amorphous Ta₅₀C₂₅N₂₅ with one added Sn atom, initial guess: largest voids, structure relaxed, mean across sites; RPBE on r²SCAN geometries (remark: not checked against measurements; a learned potential made the glass; the glass settled further at some sites); solution energy relative to bulk Sn: 2.21 eV
InGaZnO₄ with an amorphous structure, O atom (bonded to 2 In and 1 Ga; 3.59 Å from the defect) at interstitial H (charge +1; as a hydroxyl; nearest metals In at 2.5 Å, In at 2.7 Å, Ga at 2.7 Å, Ga at 2.9 Å and In at 3.1 Å); HSE06 on r²SCAN geometries (remark: such values missed their lab check; a learned potential made the glass); ¹⁷O NMR quadrupolar coupling parameter C_Q: 5.82 MHz